Computed values

| crystal | symmetry | system | functional | magnetization M [μB/atom] |
|---|---|---|---|---|
| Co-Al compound Co3Al4 | R-3m, #166 | (10-11) surface, 3.4 Å film | r²SCAN+rVV10 | 0.39 |
| lanthanum chromium sulfide (LaCrS3) | Pnma, #62 | (001) surface, 6.5 Å film | GAM | 0.60 |
| U-Pt compound UPt3 | P63/mmc, #194 | - | r²SCAN | 0.46 |
| magnesium manganese fluoride (MgMnF4) | C2/c, #15 | (010) surface, 10.8 Å film | HSE06 | 0.83 |